r2SCAN+rVV10 gives LaRh₂(100)/LuMg(100) a work of separation of 4.03 J/m², a shortest distance across of 2.55 Å and a contact potential of 0.660 eV.
r2SCAN+rVV10 with HSE06 band edges gives the KAs(010)/antimony telluride (0001) heterojunction a valence offset (film less substrate) of 0.418 eV and a conduction offset (film less substrate) of 1.55 eV.
r2SCAN with hybrid band edges gives a-Al₀.₅B₀.₅O₀.₆N₀.₆ in contact with gallium nitride (remark: a learned potential made the glass) a hole barrier of -0.238 eV.
r2SCAN+rVV10 predicts that barium orthostannate (001)/tungsten diselenide (0001) has a work of separation of 0.404 J/m², a shortest distance across of 3.46 Å and an interface dipole of -0.464 eV.
r2SCAN+rVV10 with HSE06 band edges gives the ditellurium pentoxide (001)/magnesium antimonide (101̄1) heterojunction a valence offset (film less substrate) of -3.32 eV and a conduction offset (film less substrate) of -0.503 eV.
r2SCAN+rVV10 predicts that iron(110) deposited on sodium oxide (110) has a spacing of 2.44 Å.
r2SCAN+rVV10 predicts that Fm-3m BaF2(111) on P-3m1 Ge2Sb2Te5(0001) has a work of separation of 0.298 J/m², a shortest distance across of 3.48 Å and an interface dipole of -0.214 eV.
r2SCAN meta-GGA predicts that BaSi4O9 [P-6c2] has a strain at the best match to 4H-SiC(0001) that keeps its symmetry of 5.5 %, a smallest cell that fits 4H-SiC(0001) within 2% of 107 Å², a strain at the best simple match to 4H-SiC(0001) that keeps its symmetry of 5.5 % and a strain at the best simple match to 4H-SiC(0001) of 5.5 %.
r2SCAN+rVV10 gives Pm-3m Ni3Si(100) on C2/m Y2Si2O7(110) (remark: this method failed a lab check: work of separation) a work of separation of 1.38 J/m².
r2SCAN+rVV10 gives terbium(101̄1)/titanium monosilicide (001) a work of separation of 2.96 J/m², a shortest distance across of 2.82 Å and a contact potential of -0.743 eV.
r2SCAN+rVV10 with HSE06 band edges predicts that the Ca₄As₂O(101)/magnesium antimonide (101̄1) heterojunction has a valence offset (film less substrate) of -0.900 eV and a conduction offset (film less substrate) of 0.441 eV.
r2SCAN+rVV10 predicts that rhombohedral barium titanate (112̄0)/silicon(110), lattice match 3 has a work of separation of 1.78 J/m² and a shortest distance across of 1.67 Å.
r2SCAN+rVV10 gives P63/mmc Zr(10-11) on R-3m Ba3V2O8(01-12), fit 3 a shortest distance across of 2.08 Å and an interface dipole of 1.85 eV.
r2SCAN+rVV10 with HSE06 band edges predicts that monolayer scandium oxybromide stacked on monolayer W₀.₇₅Mo₀.₂₅Se₂ (remark: this method failed a lab check: barrier for holes) has a hole barrier from the lower sheet into the upper of 2.81 eV.
r2SCAN+rVV10 gives iron monosilicide (100)/cadmium telluride (100), lattice match 2 a work of separation of 1.30 J/m², a shortest distance across of 2.56 Å and an interface dipole of 0.0681 eV.
r2SCAN+rVV10 predicts that tin(110)/YGa₂(112̄0), lattice match 3 has a work of separation of 1.76 J/m², a shortest distance across of 2.68 Å and a contact potential of 0.239 eV.